Calculated properties

Formula & Symmetry & System & Method & Remark & Result \\
\hline
CaCdF4 & R-3m & +2.25% biaxial strain in the (10-10) plane, other dimensions held & DFT (PBE) & doubtful & hole mass (harmonic mean over directions) 3.917 m_e \\
ordered In$_{0.5}$Ga$_{0.5}$Sb$_{0.75}$As$_{0.25}$ & R3m & - & rev-vdW-DF2 & - & calculated band gap 0.00 eV \\
InAlScYN$_4$ & Cm & uniaxially strained by +2.4% along [001], zero transverse strain & rSCAN & - & calculated band gap 1.83 eV \\
VZrHf$_2$O$_8$ & Pmm2 & - & PBE+U & - & magnetic moment 0.08 μB/atom \\